1. aqueous cleavage of the Si-H bond of Si(BH3⁻)(SiH3)(OH)-H (a cluster model of silicon with boron) by OH⁻, microsolvated by 3 extra waters, 1 mol/L etchant, associative route: PBE0-D3(BJ)/SMD//B3LYP-D4 (remark: this method missed its lab check; continuum solvation is poor at so high a charge) relative Gibbs energy of the post-reaction complex (25 °C, separated reactants as zero) -51.8 kJ mol⁻¹